Q: What does rev-vdW-DF2 give for the reaction HCOOH* → HCO* + OH* on Mo(321) precovered with 3.0 (CH3)3CN per nm² (1.67 nm² cell) (remark: this method missed its lab check on clean surfaces' barriers; the layer has a lower arrangement that the search missed; counts from the reactant's rearranged layer; the top may be too high, as its layer is in a higher form than the reactant's; the search may have missed a lower arrangement of the layer; the clean surface's cell may differ in width)?
A: The energy of the transition state less that on the clean surface, both relative to the gas is 0.49 eV.

Q: What does B3LYP-D4/C-PCM give for hydrolytic cleavage of the molybdenum–oxygen bond of the MoO3 model compound MoO2(OH)-OMoO2OH by H2O in an aqueous medium (3 further explicit waters, in pure water, hydrolysis) (remark: this method missed its lab check; the metal has fewer neighbors than in many solids, so may react far more easily than its film; the metal may hold too few waters; ωB97M-V's barriers on metals are below measured ones; forms with a further bridge, which can be much lower, were left out)?
A: The Gibbs energy rise at 25 °C (between the two points that set ωB97M-V's barrier) is 20.5 kJ/mol.

Q: What does r2SCAN+rVV10 give for an MFM capacitor of tetragonal (P4mm) BaTiO3 (001) with its VN(001) top and bottom electrodes shorted (17 cation planes thick, ending in BaO, rock-salt VN strained to fit the film, abrupt single-domain model) (remark: this method missed its lab check; carriers spilled into the film in r2SCAN+rVV10, so barriers and fields reflect a pinned band edge, not the interface; electrons in the film probably pin an interface's barrier; includes any change in the interface's bonding)?
A: The change in the electron barrier on polarization switching (pointing away from the electrode minus toward it) is -0.47 eV.

Q: What does PBE0-D3(BJ)/SMD//B3LYP-D4 give for aqueous-phase scission of the aluminum–nitrogen bond in Al(OH)2(H2O)-NHAl(OH)2(H2O) (a molecular model for AlN) by HBr (3 further explicit waters, etchant at 1 mol/L, its parts already together, a path on which the metal first binds the new group) (remark: this method missed its lab check; the metal has fewer neighbors than in many solids, so may react far more easily than its film; the metal may hold too few waters; ωB97M-V's barriers on metals are below measured ones; forms with a further bridge, which can be much lower, were left out)?
A: The Gibbs energy barrier at 25 °C (largest rise from the reactants or any minimum reached first) is 75.7 kJ/mol and the log10 of the Eyring rate per bond in s⁻¹ (25 °C, 1 mol/L of preassociated etchant) is -0.5.

Task: estimate the rev-vdW-DF2//r2SCAN+rVV10 result for the reaction O(g) → O(surface) on H-saturated 4H-SiC(000-1) (one H on each topmost C) after 12.2 O/nm² of adsorption (0.98 nm² cell) (remark: r2SCAN+rVV10 missed its lab check on metals; a rebuilt layer, which a real surface needn't reach; on the hexagonally stacked one of this polytype's two terraces).
Answer: mean reaction energy (from zero up to this coverage) -6.21 eV

Task: estimate the r2SCAN meta-GGA result for Ga at an Ti site in a-TiB2 (mean over sites) (remark: a learned potential made the glass).
Answer: Bader charge of Ga 0.55 e, Bader volume of Ga 12.5 Å³, magnetic moment of Ga 0 μB and distance from Ga to its nearest atom 2.24 Å

Q: What does r2SCAN meta-GGA give for cadmium telluride in F-43m, no. 216 (in compression along [110], other stresses relaxed) (remark: past the first instability in r2SCAN)?
A: The strain energy (at 12% compressive strain) is 76.5 meV/atom, the strain energy (at 14% compressive strain) is 108.4 meV/atom, the strain energy (at 16% compressive strain) is 147.7 meV/atom, the strain energy (at 18% compressive strain) is 195.8 meV/atom, the strain energy (at 20% compressive strain) is 253.4 meV/atom and the strain energy (at 22% compressive strain) is 320.6 meV/atom.

Q: What does r2SCAN meta-GGA give for an O atom (bonded to 2 In and 2 Zn; 2.91 Å from the defect) at an O vacancy holding one H (charge +1; as H on metal; the missing O was bonded to 1 In and 3 Zn; nearest metals Zn at 1.7 Å, Zn at 2.2 Å, In at 2.2 Å, Zn at 2.5 Å and Zn at 3.2 Å) in amorphous In-Zn oxide (In:Zn = 1:3) (remark: such values missed their lab check; a learned potential made the glass)?
A: The quadrupole coupling C_Q of ¹⁷O is 2.30 MHz and the field-gradient asymmetry η is 0.62.